Calculated properties

Sb-doped AlN (P63mc, 2.78% of N sites substituted, 1.3×10²¹ cm⁻³), without spin-orbit coupling, periodic arrangement of neutral dopant atoms, undoped bulk r2SCAN cell dimensions / TASK on r2SCAN geometries (remark: not checked against measurements) / calculated Sb p gap-level centroid, E − E$_{VBM}$: 1.84 eV / calculated lower bound of the Sb p defect band in the gap, referenced to the VB edge: 1.57 eV / calculated E$_{top}$ − E$_{VBM}$ of the Sb p level in the gap: 2.21 eV / filling fraction of the gap level with Sb p character: 100 % / Sb character of the Sb p-like in-gap state: 51 %
a-InGaZnO (In:Ga:Zn = 3:2:1), O atom (neighbours Ga at 2.00 Å (which has 5 O), In at 2.06 Å (6 O), In at 2.11 Å (6 O), In at 2.20 Å (6 O)), pristine structure from quench run 2, 1 eV line broadening, absolute energy scale set by the measured peak of ZnO / LAK with a full core hole on r2SCAN geometries (remark: such values missed their lab check; a learned potential made the glass) / O K-edge absorption onset at a cross section of 0.25 Mb: 532.26 eV / center of gravity of the O K-edge absorption from 528 to 548 eV: 538.65 eV / X-ray absorption peak energy E$_p$ (O K edge, 1st of 2 peaks): 534.0 eV / O K-edge absorption peak energy (2nd of 2 peaks): 536.7 eV